- rock-salt TaC [Fm-3m], +3.6% uniaxial strain along [001]: PBE ρλ perpendicular to the c-axis 7.104 10⁻¹⁶ Ω m², c-axis resistivity–mean free path product 7.417 10⁻¹⁶ Ω m², E_strained − E_unstrained 24.94 meV per atom, longitudinal stress in uniaxial tension (+) or compression (−) 19.98 GPa
- nickeline (NiAs) [P63/mmc]: r2SCAN ρλ perpendicular to the c-axis 8.736 10⁻¹⁶ Ω m², c-axis resistivity–mean free path product 7.725 10⁻¹⁶ Ω m²
- fluorite-type lutetium dihydride [Fm-3m], +0.75% (001) biaxial strain: PBEsol ρλ perpendicular to the c-axis 13.74 10⁻¹⁶ Ω m², c-axis resistivity–mean free path product 13.96 10⁻¹⁶ Ω m², E_strained − E_unstrained 0.597 meV per atom, average in-plane stress (tensile positive) 1.195 GPa
- fcc iridium [Fm-3m], +3% (001) biaxial strain: PBE ρλ perpendicular to the c-axis 3.621 10⁻¹⁶ Ω m², c-axis resistivity–mean free path product 4.142 10⁻¹⁶ Ω m², E_strained − E_unstrained 43.24 meV per atom, average in-plane stress (tensile positive) 14.99 GPa
- cubic PtCu3 [Pm-3m], -1.2% uniaxial deformation along [001]: r2SCAN ρλ perpendicular to the c-axis 8.702 10⁻¹⁶ Ω m², c-axis resistivity–mean free path product 8.464 10⁻¹⁶ Ω m², E_strained − E_unstrained 0.474 meV per atom, longitudinal stress in uniaxial tension (+) or compression (−) -1.012 GPa
- trigonal HfMoC [P3m1]: r2SCAN ρλ perpendicular to the c-axis 29.69 10⁻¹⁶ Ω m², c-axis resistivity–mean free path product 38.72 10⁻¹⁶ Ω m²
- B11 ZrAg: PBEsol ρλ perpendicular to the c-axis 11.54 10⁻¹⁶ Ω m², c-axis resistivity–mean free path product 15.31 10⁻¹⁶ Ω m²
- hexagonal LaCu2 [P6/mmm], at 10 GPa: r2SCAN ρλ perpendicular to the c-axis 9.457 10⁻¹⁶ Ω m², c-axis resistivity–mean free path product 13.59 10⁻¹⁶ Ω m²
- ε-zirconium(II) hydride, at 4 GPa: r2SCAN ρλ perpendicular to the c-axis 19.78 10⁻¹⁶ Ω m², c-axis resistivity–mean free path product 18.22 10⁻¹⁶ Ω m²
- tetragonal CuAl3 [I4/mmm]: PBEsol ρλ perpendicular to the c-axis 5.960 10⁻¹⁶ Ω m², c-axis resistivity–mean free path product 6.664 10⁻¹⁶ Ω m²
- WSiC2 [P3m1], on the lattice of WAlC2: PBEsol ρλ perpendicular to the c-axis 18.52 10⁻¹⁶ Ω m², c-axis resistivity–mean free path product 22.32 10⁻¹⁶ Ω m²
- fcc titanium, +1.6% (111) biaxial strain: PBEsol ρλ perpendicular to the c-axis 5.281 10⁻¹⁶ Ω m², c-axis resistivity–mean free path product 5.774 10⁻¹⁶ Ω m², E_strained − E_unstrained 5.231 meV per atom, average in-plane stress (tensile positive) 3.227 GPa
- fluorite-type cobalt disilicide [Fm-3m], -3% uniaxial deformation along [001]: r2SCAN ρλ perpendicular to the c-axis 8.957 10⁻¹⁶ Ω m², c-axis resistivity–mean free path product 9.938 10⁻¹⁶ Ω m², E_strained − E_unstrained 5.504 meV per atom, longitudinal stress in uniaxial tension (+) or compression (−) -4.933 GPa
- tetragonal WMo2 [I4/mmm], constrained to the TiMo2 lattice: r2SCAN ρλ perpendicular to the c-axis 7.322 10⁻¹⁶ Ω m², c-axis resistivity–mean free path product 6.843 10⁻¹⁶ Ω m²
- hexagonal TaNbMoP3 [P-6]: PBEsol ρλ perpendicular to the c-axis 15.22 10⁻¹⁶ Ω m², c-axis resistivity–mean free path product 14.77 10⁻¹⁶ Ω m², Poisson's ratio (Hill) 0.244, isotropic aggregate VP 6.798 km s⁻¹, transverse sound velocity vt of the polycrystalline aggregate 3.954 km s⁻¹, Debye temperature from elastic constants 529.1 K
- trigonal HfTaC2 [P-3m1]: r2SCAN ρλ perpendicular to the c-axis 13.55 10⁻¹⁶ Ω m², c-axis resistivity–mean free path product 12.06 10⁻¹⁶ Ω m²